clean (110) facet of W, dimethylbis(methylcyclopentadienyl)hafnium adsorbed on a full inhibitor layer of bis(dimethylamino)dimethylsilane (bound by SiMe2(NMe2)2 → SiC4H12N* + C2H6N*; 1.3 per nm²), less one molecule per cell,, in-plane cell area 1.48 nm² by r2SCAN+rVV10 (remark: the inhibitors move aside, over an unknown barrier) -> shortest distance from the molecule's Hf to the surface's W 2.83 Å, shortest distance from the molecule's C to the surface's W 2.16 Å, height of the precursor's Hf above the undisturbed layer's top heavy atom -1.0 Å, net Bader charge of the adsorbed molecule -1.44 e
bare Cu(111), reaction Ir(MeCp)(chd) → Ir(chd)* + MeCp* (Ir(MeCp)(chd) = (1,3-cyclohexadiene)(methylcyclopentadienyl)iridium) at a full inhibitor layer of aniline (bound by aniline → C6H6N* + ½ H2; 5.4 per nm²), less one molecule per cell,, 1.48 nm² cell, gas at 10 Pa by transition-state theory on r2SCAN+rVV10 (remark: not checked against measurements; a surface atom is drawn up, over an unknown barrier; from a constrained structure, not a true saddle; the inhibitors move aside, over an unknown barrier; with estimated vibrations) -> log10 of the prefactor of the reaction from the adsorbed state in s⁻¹ (250 °C) 13.8, log10 of the rate constant of the reaction from the adsorbed state in s⁻¹ (250 °C) -17.0
Si(110), with one H on each top Si atom, reaction Si-H* + Hf(NEtMe)4 → Si-NEtMe* + HfH(NEtMe)3 (Hf(NEtMe)4 = tetrakis(ethylmethylamido)hafnium), 1.25 nm² cell, gas at 10 Pa by transition-state theory on ωB97M-V//r2SCAN+rVV10 (remark: r2SCAN+rVV10 missed its lab check on sticking probabilities; crowded by its periodic images; from a constrained structure, not a true saddle; with estimated vibrations) -> log10 of the rate constant of the reaction from the adsorbed state in s⁻¹ (250 °C) -0.5
amorphous SiO2 with 4.1 OH per nm², HfCl4 adsorbed on a full inhibitor layer of (tert-butyl)(dimethylamino)dimethylsilane (bound by SiMe2(tBu)(NMe2) + H* → SiC6H15* + C2H7N; 2.1 per nm²), less one molecule per cell,, 1.45 nm² cell by transition-state theory on ωB97M-V//r2SCAN+rVV10 (remark: not checked against measurements; one patch of a glass that a learned potential made; the slab has a lower form; with estimated vibrations) -> Arrhenius activation energy of molecular desorption (250 °C) 1.31 eV, log10 of the rate constant of molecular desorption in s⁻¹ (150 °C) 2.4, log10 of the rate constant of molecular desorption in s⁻¹ (250 °C) 5.4, log10 of the rate constant of molecular desorption in s⁻¹ (350 °C) 7.5
bare TiN(100), reaction [C6H5O]* + Ru(tmm)(CO)3 → [C6H5O]Ru(tmm)(CO)2* + CO (Ru(tmm)(CO)3 = tricarbonyl(trimethylenemethane)ruthenium) at a full inhibitor layer of phenol (bound by phenol → C6H5O* + ½ H2; 5.6 per nm²), less one molecule per cell,, 1.78 nm² cell by optB88-vdW//r2SCAN+rVV10 (remark: not checked against measurements; from a constrained structure, not a true saddle) -> transition-state energy (relative to the separated reactants) 6.58 eV, activation barrier (from the adsorbed state) 7.49 eV
amorphous WO3 with 4.1 OH per nm² (a model of tungsten's native oxide), carrying the product of O-H* + RuCpEt(CO)2 → O-Ru(C5H5)(CO)2* + C2H6, reaction Ru(C5H5)(CO)2* + H2 → RuH(CO)2* + CpH, lateral cell area 1.46 nm², under 10 Pa of gas by transition-state theory on optB88-vdW//r2SCAN+rVV10 (remark: not checked against measurements; a lower path may exist; one patch of a glass that a learned potential made; other bonds change too; the precursor's own reaction is doubtful) -> log10 of the net rate per site in s⁻¹, ignoring competing reactions (150 °C) -15.7, log10 of the net rate per site in s⁻¹, ignoring competing reactions (250 °C) -11.8, log10 of the net rate per site in s⁻¹, ignoring competing reactions (350 °C) -9.1, log10 of the net rate per site in s⁻¹, ignoring competing reactions (450 °C) -7.1
clean (0001) facet of Ru, bis(1-dimethylamino-2-propoxo)copper adsorbed, in-plane cell area 1.57 nm² by transition-state theory on rev-vdW-DF2//r2SCAN+rVV10 (remark: this method missed its lab check on desorption; the adsorbed molecule has a nearly broken bond) -> Arrhenius activation energy of molecular desorption (250 °C) 4.04 eV, log10 of the rate constant of molecular desorption in s⁻¹ (150 °C) -28.9, log10 of the rate constant of molecular desorption in s⁻¹ (250 °C) -19.7, log10 of the rate constant of molecular desorption in s⁻¹ (350 °C) -13.4, log10 of the rate constant of molecular desorption in s⁻¹ (450 °C) -8.9
bare Mo(110), reaction MoO2Cl2 → MoO2Cl2* (between the inhibitors) at a full inhibitor layer of 1-octanethiol (bound by OctSH → C8H17S* + ½ H2; 5.9 per nm²), less one molecule per cell,, 1.54 nm² cell, gas at 10 Pa by transition-state theory on rev-vdW-DF2//r2SCAN+rVV10 (remark: not checked against measurements; from a constrained structure, not a true saddle; the reference layer relaxed to a lower form; the top may be a constrained point on the way into the layer; with estimated vibrations) -> log10 of the net rate per site in s⁻¹, ignoring competing reactions (250 °C) -0.9, log10 of the net rate per site in s⁻¹, ignoring competing reactions (400 °C) -0.8, log10 of the net rate per site in s⁻¹, ignoring competing reactions (550 °C) -0.7
amorphous HfO2 with 6.7 OH/nm², HfCl4 adsorbed on a full inhibitor layer of benzoic acid (bound by PhCOOH + OH* → C7H5O2* + H2O; 5.0 per nm²), less one molecule per cell,, lateral cell area 1.19 nm², under 10 Pa of gas by transition-state theory on r2SCAN+rVV10 (remark: not checked against measurements; one patch of a glass that a learned potential made; with estimated vibrations) -> log10 of the equilibrium fractional coverage by the intact molecule, ignoring reactions (250 °C) -8.4
unpassivated a-Al2O3 slab without adsorbates, reaction [C6H5N]H* + Ru(EtCp)2 → [C6H5N]Ru(EtCp)* + EtCpH (Ru(EtCp)2 = bis(ethylcyclopentadienyl)ruthenium) at a full inhibitor layer of aniline (bound by aniline → C6H6N* + H*; 2.7 per nm²), lateral cell area 1.11 nm², under 10 Pa of gas by transition-state theory on r2SCAN+rVV10 (remark: not checked against measurements; one patch of a glass that a learned potential made; the separated products may be too high; with estimated vibrations) -> Arrhenius activation energy of desorption of the gaseous product (250 °C) 0.79 eV, log10 of the prefactor of desorption of the gaseous product in s⁻¹ (250 °C) 17.9, log10 of the rate constant of desorption of the gaseous product in s⁻¹ (250 °C) 10.3
disordered RuO2 layer on Ru(0001), with 3.8 OH per nm² (a model of ruthenium's native oxide), reaction O-H* + Ru(acac)3 → O-Ru(acac)2* + Hacac (Ru(acac)3 = tris(acetylacetonato)ruthenium), 1.57 nm² cell by optB88-vdW//r2SCAN+rVV10 (remark: not checked against measurements; its electronic state is in doubt; one patch of a glass that a learned potential made) -> reaction energy (from the separated reactants to the adsorbed products) -1.63 eV, reaction energy (from the separated reactants to the separated products) -0.16 eV, reaction energy (from the separated reactants to the separated products, with the surface annealed) -1.21 eV, desorption energy of the gaseous product 1.47 eV
Ge(100) (2×1) reconstructed surface with every dimer atom capped by one H, reaction Ge-H* + MoOCl4 → Ge-MoOCl3* + HCl, in-plane cell area 1.28 nm² by r2SCAN+rVV10 -> H-Cl distance at the transition state (a bond that the reaction forms) 1.58 Å, Mo-Ge distance at the transition state (a bond that the reaction forms) 2.88 Å, Ge-H distance at the transition state (a bond that the reaction breaks) 1.85 Å, lower bound on the transition state's imaginary frequency 104 cm-1
amorphous Si3N4 surface with 4.3 NH2 nm⁻² and 4.3 NH nm⁻², bis(ethylcyclopentadienyl)ruthenium adsorbed on a full inhibitor layer of 1,2-ethanedithiol (bound by ethanedithiol + NH2* → C2H5S2* + NH3; 3.4 per nm²), in-plane cell area 1.16 nm² by HSE06-D3(BJ)//r2SCAN+rVV10 (remark: not checked against measurements; crowded by its periodic images; one patch of a glass that a learned potential made; the reference layer relaxed to a lower form; the slab has a lower form) -> molecular adsorption energy (negative if bound) -0.81 eV